Calculated properties

At the PBEsol level, a neutral Ge-site vacancy (VGe) (next to 4 Si) in SnSi₅C₄Ge₂ (P1) (vs. pure elements, 24 atoms/cell) shows a ΔEf of 0.05 eV.